Calculated properties

[r2SCAN] Ca6Ag5In (space group Cmmm, #65): N_3d(EF) of Ca in states/(eV·Ca atom) = 0.63, N_4d(EF) of Ag in states/(eV·Ag atom) = 0.034, N_5s(EF) of In in states/(eV·In atom) = 0.021, N_5p(EF) of In in states/(eV·In atom) = 1.07
[r2SCAN] Hf3Au2Al4 (space group C2/m, #12): N_5d(EF) of Hf in states/(eV·Hf atom) = 0.82, N_5d(EF) of Au in states/(eV·Au atom) = 0.12, N_3p(EF) of Al in states/(eV·Al atom) = 0.16
[r2SCAN] Sc2RhAl8 (space group P4/mmm): N_3d(EF) of Sc in states/(eV·Sc atom) = 0.49, N_4d(EF) of Rh in states/(eV·Rh atom) = 0.26, N_3p(EF) of Al in states/(eV·Al atom) = 0.19
[r2SCAN] Fe2Co8Ni (space group C2/m): N_3d(EF) of Fe in states/(eV·Fe atom) = 0.45, N_3d(EF) of Co in states/(eV·Co atom) = 0.58, N_3d(EF) of Ni in states/(eV·Ni atom) = 0.57
[r2SCAN] LaMg4Cu2 (space group P4_2/mnm, #136): N_5d(EF) of La in states/(eV·La atom) = 1.35, N_4f(EF) of La in states/(eV·La atom) = 0.080, N_3d(EF) of Cu in states/(eV·Cu atom) = 0.051
[r2SCAN+U] AgScCr2O7 (space group C2, #5): N_4d(EF) of Ag in states/(eV·Ag atom) = 0.046, N_3d(EF) of Sc in states/(eV·Sc atom) = 0.014, N_3d(EF) of Cr in states/(eV·Cr atom) = 0.095, N_2p(EF) of O in states/(eV·O atom) = 0.030
[r2SCAN] CaNi2Ga5 (space group Immm): N_3d(EF) of Ca in states/(eV·Ca atom) = 0.18, N_3d(EF) of Ni in states/(eV·Ni atom) = 0.31, N_4s(EF) of Ga in states/(eV·Ga atom) = 0.034, N_4p(EF) of Ga in states/(eV·Ga atom) = 0.20
[r2SCAN] Ti2VSb (space group Ama2, #40): N_3d(EF) of Ti in states/(eV·Ti atom) = 1.25, N_3d(EF) of V in states/(eV·V atom) = 1.09, N_5s(EF) of Sb in states/(eV·Sb atom) = 0.013, N_5p(EF) of Sb in states/(eV·Sb atom) = 0.11
[r2SCAN] Mg6AlSn (space group Amm2): N_3p(EF) of Al in states/(eV·Al atom) = 0.41, N_5s(EF) of Sn in states/(eV·Sn atom) = 0.036, N_5p(EF) of Sn in states/(eV·Sn atom) = 0.41
[r2SCAN] Sr2In3 (space group Fdd2, #43): N_4d(EF) of Sr in states/(eV·Sr atom) = 0.40, N_5s(EF) of In in states/(eV·In atom) = 0.032, N_5p(EF) of In in states/(eV·In atom) = 0.40
[r2SCAN] Sr2Rh3Sn5 (space group Ibam, #72): N_4d(EF) of Sr in states/(eV·Sr atom) = 0.43, N_4d(EF) of Rh in states/(eV·Rh atom) = 0.77, N_5s(EF) of Sn in states/(eV·Sn atom) = 0.047, N_5p(EF) of Sn in states/(eV·Sn atom) = 0.44
[r2SCAN] VIr2Pd (space group Amm2): N_3d(EF) of V in states/(eV·V atom) = 0.86, N_5d(EF) of Ir in states/(eV·Ir atom) = 0.57, N_4d(EF) of Pd in states/(eV·Pd atom) = 0.46